Calculated properties

Q: What does GGA-PBEsol give for trigonal Ti6In2N (#164)?
A: The formation energy per atom is -0.64 eV per atom.